{"formula": "gas-phase dissociative electron attachment e⁻ + SiH3(OiPr) → SiH3⁻ + OiPr", "xc": "PBE0-D3(BJ)//ωB97X-D3(BJ)", "remark": "not checked against measurements", "E_th (thermochemical, 0 K) [eV]": 3.16}
{"formula": "Si(100)-(2×1) with one OH and one H coadsorbed on each dimer in a non-alternating arrangement along the row", "case": "Cl atom (bonded to Si of the surface) of reacted SiHCl3 (split into Cl2H2OSi (with OH from the slab, with no bond to the surface) and Cl (on Si)), surface coverage 0.85 nm⁻²", "xc": "r²SCAN on r²SCAN+rVV10 geometries", "remark": "other products may be lower", "ground-state QTAIM charge of Cl [e]": -0.76, "atoms-in-molecules (AIM) charge on Cl with the core vacancy present and its charge counted [e]": -0.03, "gain in QTAIM electron population of the adsorbate due to the core hole (exaggerates the charge transfer)": 0.23}
{"formula": "N-for-O substitution in amorphous In-Ga oxide with 1 In to every 2 Ga", "case": "at the oxygen site whose three bonds to gallium measured 1.87, 1.88 and 2.04 Å before defect formation", "xc": "HSE06 (relaxed in HSE06)", "remark": "a learned potential made the glass; not checked against measurements, and a related check on crystals missed; one site in one model", "reaction energy for filling the oxygen vacancy with ½N₂ (charge state 0 → -1, Fermi level at the CBM, negative if favorable) [eV]": -0.82, "reaction energy for filling the oxygen vacancy with ½N₂ (charge state +2 → -1, Fermi level at the CBM, negative if favorable) [eV]": -0.59}
{"formula": "a-InGaZnO₄ (cooling rate 270 K/ps)", "case": "O atom (neighbours Ga at 1.85 Å (which has 4 O), Ga at 1.96 Å (4 O), Zn at 2.00 Å (4 O); 2.29 Å from the defect) at an O vacancy (charge +2; the missing O was bonded to 1 In, 1 Ga and 1 Zn; nearest metals In at 1.9 Å, Zn at 2.0 Å, Ga at 2.5 Å, Ga at 3.1 Å and Ga at 3.3 Å), 1 eV smearing, energy calibration from the experimental ZnO peak position", "xc": "LAK with a full core hole on r²SCAN geometries", "remark": "not checked against measurements; a learned potential made the glass", "O K-edge absorption intensity at the top of peak 1 of 3 (as a cross section) [Mb]": 1.33, "O K-edge XAS peak cross-section (peak 2 of 3) [Mb]": 0.46, "photoabsorption cross-section σ at the 3rd of 3 O K-edge peaks [Mb]": 0.40}
{"formula": "one Cu ad-atom on Cu(111), θ_Cl = 1/4", "xc": "transition-state theory on RPBE with r²SCAN+rVV10's prefactor", "remark": "not checked against measurements; the added element's arrangement is assumed", "hopping rate per path in the easiest direction at 25 °C [s⁻¹]": 1.7e+06, "hopping rate per path in the easiest direction at 100 °C [s⁻¹]": 3.2e+07, "hopping rate per path in the easiest direction at 250 °C [s⁻¹]": 9.3e+08, "hopping rate per path in the easiest direction at 400 °C [s⁻¹]": 6.1e+09}
{"formula": "clean (110) surface of tungsten", "case": "reaction HfCp(NMe2)3 → C11H22HfN3* + H* (by C-H scission; HfCp(NMe2)3 = (cyclopentadienyl)tris(dimethylamido)hafnium) at a full inhibitor layer of octylphosphonic acid (bound by OctPO3H2 → PC8H18O3* + ½ H2; 5.4 per nm²), A = 1.48 nm² per cell", "xc": "rev-vdW-DF2//r²SCAN+rVV10", "remark": "not checked against measurements; a surface atom is drawn up, over an unknown barrier; from a constrained structure, not a true saddle", "apparent barrier (transition state vs. separated reactants) [eV]": 10.98, "surface reaction barrier starting from the adsorbed state [eV]": 11.51, "transition-state destabilization by the inhibitor (positive if raised), inhibited minus uninhibited surface at their respective best sites [eV]": 13.65}
{"formula": "pair of neutral Na and Ir atoms in vacuum", "case": "lowest-energy electronic solution found, vs. two non-interacting atoms", "xc": "scalar-relativistic CCSD(T)", "remark": "not checked against measurements; lacks spin-orbit coupling, which matters here", "interaction potential at an internuclear distance of 0.9 Å [eV]": 156.2, "interaction potential at an internuclear distance of 1 Å [eV]": 98.50, "interaction potential at an internuclear distance of 1.1 Å [eV]": 61.75, "interaction potential at an internuclear distance of 1.2 Å [eV]": 38.62, "interaction potential at an internuclear distance of 1.3 Å [eV]": 24.26, "interaction potential at an internuclear distance of 1.4 Å [eV]": 15.44}
{"formula": "initially clean AlN(101̄0) with 3.2 adsorbed HF molecules per nm²", "case": "surface area of 0.93 nm² per cell", "xc": "r²SCAN+rVV10", "remark": "from a provisional projection", "avg. ICOHP (N–Al back bonds, intact), before modification, surface N binding 1 added H [eV]": -6.81, "mean ICOHP per intact N–Al back bond in the modified surface, surface N carrying 1 added H [eV]": -5.52}